Formula & Case & Functional & Remark & Binding energy of the Mo 3d5/2 photoemission line (zero at the Fermi level, calibrated using one measured line) [eV] & Mo 3d5/2 CLS relative to the substrate component [eV] & Mo 3d5/2 BE shift from the substrate line (initial-state part only) [eV] & Screening component of the substrate-referenced molybdenum 3d5/2 binding-energy shift [eV] \\
\hline
Mo(110), with half a layer of O in threefold hollows (2×1) & surface Mo atom (bonded to 2 O and 10 Mo, and to Ru of the adsorbate; 1.1 Å below the adsorbate-free surface's top heavy atom) beside intact adsorbed (benzene)(1,3-cyclohexadiene)ruthenium, coverage 0.89 per nm² & r2SCAN ΔSCF on r2SCAN+rVV10 geometries & its lab check passed, but had no case like this; partly dissociated, with a bond stretched by over 18%; at best metastable, as a reacted form is lower & 228.16 & 0.27 & 0.26 & 0.01 \\